Ta(NtBu)(NMe2)3 adsorbed on bare Cu(111) (adsorbed as the whole molecule, 0.67 per square nanometre) was studied in r²SCAN+rVV10 (remark: this method missed its lab check), where its E_ads (negative for stable adsorption) equals -2.00 eV.

Within rev-vdW-DF2 on r²SCAN+rVV10 geometries, individual Al atom on a free-standing 1H-MoSe2 membrane with a defect cut from its upper face by removing one Mo and three Se atoms bonded to it (remark: not checked against measurements; leaving the opening costs more) is found to have a top-to-bottom penetration barrier (Eb) from the as-landed adsorbed state of 0.41 eV.

Within RPBE, vacancy-mediated Cr diffusion on the Ir sublattice in iridium (path: the lowest for long-range travel) (remark: a rival form or path lies close; the same calculation in PBEsol missed its lab check) is found to have a lowest eigenvalue of the saddle-point elastic dipole tensor relative to the orientation-averaged ground state (positive for lattice expansion) of -0.2 eV, a middle principal value of the elastic dipole difference between the transition state and the orientational average of the ground state, positive for expansion of 4.2 eV and a highest principal value of the activation elastic dipole tensor (saddle point minus orientation-averaged ground state, positive for expansion) of 14.7 eV.

Within harmonic transition-state theory on rev-vdW-DF2, the SiF(CH3)2* fragmentation step giving SiFCH3* + CH3* on an Ru(0001) slab (remark: this method missed its lab check on barriers) is found to have a log10(k1/s⁻¹), forward step, T = 200 °C of 10.5, a log10(k1/s⁻¹), forward step, T = 300 °C of 10.9, a log10(k1/s⁻¹), forward step, T = 400 °C of 11.1 and a log10 of the backward rate constant in site⁻¹ s⁻¹ at 300 °C and unit coverages of 6.1.

Within DFT (r2SCAN), an O atom (bonded to 2 In and 2 Zn; 2.72 Å from the defect) at an O vacancy holding two H (charge +2; as one H on metal and a hydroxyl; the missing O was bonded to 2 In and 1 Zn; nearest metals Zn at 1.9 Å, In at 2.0 Å, In at 2.3 Å, In at 3.2 Å and In at 3.4 Å) in amorphous ternary oxide containing indium and zinc in a mole ratio of 1 to 1 (remark: not checked against measurements; a learned potential made the glass; without the cell's charged background, about 0.2 eV higher per unit of positive charge; with the core hole its sign may differ) is found to have an initial-state O 1s core-level binding energy shift relative to the O average in the defect-free film of 0.36 eV and an initial-state O 1s core-level binding energy shift relative to the same atom in the defect-free structure of 0.19 eV.

The reaction In* + 3 F* + 2 C2H6(g) → In vacancy + InF(C2H5)2(g) + 2 HF(g) at a top In atom (originally bonded to 6 F) on (01-12) facet of InF3 (1.17 nm^2 surface supercell) was studied in HSE06-D3(BJ)//r²SCAN+rVV10 (remark: r2SCAN+rVV10 missed its lab check on which materials etch), where its overall ΔE per removed atom equals 6.08 eV.

A Zn atom (bonded to 5 O; 2.32 Å from the defect) at an O vacancy (charge +2; the missing O was bonded to 3 Ga and 1 Zn; nearest metals Ga at 2.1 Å, Zn at 2.3 Å, Ga at 2.4 Å, Ga at 2.4 Å and Ga at 3.1 Å) in amorphous InGaZnO4 of low density (5.53 g/cm³) was studied in HSE06 on r²SCAN geometries (remark: such values missed their lab check; a learned potential made the glass; the sign means little, as η is near 1), where its ⁶⁷Zn NMR quadrupolar coupling parameter C_Q equals 27.3 MHz.

Within RPBE//rev-vdW-DF2, the elementary step AlI2* + * → AlI* + I* on θ-CuAl2(001) with Al termination is found to have a barrier height from the adsorbed reactant to the transition state of 0.30 eV.

A Ge-for-Si substitution (Ge_Si) in sinoite (disilicon dinitride oxide) was studied in DFT (r2SCAN) (remark: this charge state isn't settled), where its minimum Ge–O interatomic distance in charge state +1 equals 1.78 Å and its magnitude of the Ge displacement from its lattice site for defect charge +1 equals 0.04 Å.

Within HSE06+rVV10 on r²SCAN+rVV10 geometries, Cr single atom + V_Se(top) in free-standing InSe monolayer (remark: not checked against measurements; a trap on the path costs more to leave; from below, a trap on the path costs more to leave) is found to have a top-to-bottom penetration barrier (Eb) from the as-landed adsorbed state of 0.84 eV and a penetration barrier from below, relative to the landing site of 0.32 eV.

Within RPBE, B solute at the Σ5(310)[001] STGB in bcc W (solute coverage of one atom per 0.79 nm²) (remark: the same calculation in r2SCAN missed its lab check) is found to have a ΔE_seg for the lowest-energy segregation site, bulk W interstitial reference (negative = attractive) of -3.93 eV.

Within DFT (r2SCAN), germanium (Fd-3m, cubic) (stretched equally in all directions within (111), thickness unconstrained) is found to have an ε⊥ at biaxial strain ε∥ = 0.8% of -0.3 %, an ε⊥ at biaxial strain ε∥ = 2% of -0.7 %, an ε⊥ at biaxial strain ε∥ = 4% of -1.3 %, an ε⊥ at biaxial strain ε∥ = 6% of -1.9 %, an ε⊥ at biaxial strain ε∥ = 8% of -2.6 % and an ε⊥ at biaxial strain ε∥ = 10% of -3.1 %.

Within B2GP-PLYP-D3(BJ)//ωB97X-D3(BJ), the gas-phase dissociative electron attachment e⁻ + NiI(NH2) → Ni(NH2)⁻ + I (remark: not checked against measurements; a ground state's spin is unsure) is found to have a thermochemical threshold at 0 K of 2.41 eV.

NaCl-type ZnO with In on 4.17% of cation sites, compensated by 2.08% cation-site vacancies (unstressed, disorder represented by a single Zn45In2O48 quasirandom cell) was studied in r²SCAN+rVV10 (remark: this method missed its lab check), where its E − Ewz equals 109.1 meV per formula unit.

cleavage of chlorine from surface-bound Al(CH3)Cl, with Al(CH3) and Cl both staying adsorbed, on Al3Ti(110) terminated by aluminum was studied in r²SCAN+rVV10//rev-vdW-DF2 (remark: the same calculation in rev-vdW-DF2 missed its lab check; the top lies below the separated reactants or products), where its barrier height from the adsorbed reactant to the transition state equals 0.25 eV.

the gas-phase dissociation RhCp(C2H4)(CO)⁻ → RhCp(C2H4)⁻ + CO was studied in ωB97M-V//ωB97X-D3(BJ) (remark: not checked against measurements; far from the other functionals), where its E_diss at 0 K equals 1.01 eV.

Within rev-vdW-DF2, SiH3OC(CH3)(CHC(CH3)(O))(ads) → SiH2OC(CH3)(CHC(CH3)(O))(ads) + H(ads) on NiSi2(111) (Si-terminated) is found to have a TS Si···H distance (bond cleavage) of 1.74 Å, a magnitude of the imaginary frequency at the transition state in the rigid-slab approximation of 236 cm-1, a transition-state net Bader charge of the adsorbate of -1.57 e and an E_ZPE(TS) − E_ZPE(IS) of -0.04 eV.

Within transition-state theory on ωB97M(2)//PBE0-D3(BJ), the gas-phase reaction InEt2(hmds) + H2O → InEt(hmds)(OH) + C2H6 (hmds: bis(trimethylsilyl)amido) (remark: not checked against measurements; the barrier from the reactants' complex may be much higher) is found to have a log10 of the pseudo-first-order rate constant in s⁻¹ at 100 Pa of co-reactant and 200 °C of -4.5, a log10 of the pseudo-first-order rate constant in s⁻¹ at 100 Pa of co-reactant and 300 °C of -3.3 and a log10 of the pseudo-first-order rate constant in s⁻¹ at 100 Pa of co-reactant and 400 °C of -2.5.

Within rev-vdW-DF2, the molybdenum (111) surface with adsorbed NH2 (cell cross-section 1.2 nm^2) is found to have a work function at a coverage of 0.8 per nm² of 4.00 eV, a mean Bader partial charge summed over each adsorbate, at 0.8 adsorbates per square nanometer of -0.52 e, a work function at a coverage of 3.3 per nm² of 3.29 eV, a mean Bader partial charge summed over each adsorbate, at 3.3 adsorbates per square nanometer of -0.56 e, a work function at a coverage of 5.8 per nm² of 2.71 eV and a mean Bader partial charge summed over each adsorbate, at 5.8 adsorbates per square nanometer of -0.57 e.

The reaction MoCl5 → MoCl4* + Cl* (opening one of the surface's Si-Si bonds) on 2×1-reconstructed Si(100) with both atoms of each dimer terminated by one H apiece (simulation cell cross-section 1.18 nm²) was studied in r²SCAN+rVV10, where its dTS(Mo–Si) of the bond formed in the reaction equals 3.02 Å, its dTS(Cl–Si) of the bond formed in the reaction equals 2.28 Å, its Mo–Cl separation at the saddle point for the bond that breaks equals 2.64 Å, its Si-Si distance at the transition state, for a bond that the reaction breaks equals 2.91 Å and its lower bound on the imaginary frequency of the transition state equals 162 cm-1.

the gas-phase reaction Si(CH3)3(OCH3) + Si(NH2)4 → Si(CH3)3(NHSi(NH2)3) + CH3OH (second reactant: a molecular model of an amino group; surface modeled: silicon nitride) was studied in PBE0-D3(BJ)//ωB97X-D3(BJ) (remark: not checked against measurements), where its ΔH_rxn at 298 K equals 31.9 kJ/mol.

Within r²SCAN-D4//ωB97X-D3(BJ), gaseous TeMe⁺ (triplet, cation of: methyltellurium) (remark: the singlet is spin-contaminated, so the true gap is probably about twice this) is found to have a S–T gap E_singlet − E_triplet (without ZPVE) of 0.35 eV.

Within DFT (r2SCAN), O at an interstitial site (O_i) in 4H-silicon carbide (N↑ − N↓ equivalent to 1 μB at q = -1 and 0 μB at q = -2, higher-lying local minimum at q = -1) (remark: one charge is never the lowest (negative U)) is found to have a mass-weighted lattice relaxation ΔQ between the -1 and -2 charge states of 1.18 amu^½ Å and a max. atomic displacement, -1/-2 of 0.14 Å.

the gas-phase electron-impact dissociative ionization As2H4 + e⁻ → H⁺ + AsH2AsH + 2e⁻ (parent molecule: diarsane) was studied in r²SCAN-D4//ωB97X-D3(BJ), where its thermochemical threshold at 0 K equals 16.58 eV.